hexagonal La₂O₃, Y_La–Al_La center, charge -1, spin 1/2, about Cs symmetry, nucleus: La with 7 O at 2.36 to 2.72 Å, 6.96 Å from the atom with the most spin
functional: r2SCAN on HSE06 geometries
remark: the isotropic part lacks core polarization
isotropic hyperfine constant a_iso of ¹³⁹La: 11.2 MHz
¹³⁹La dipolar hyperfine term A_dip (A∥ = A_iso + 2A_dip): -0.33 MHz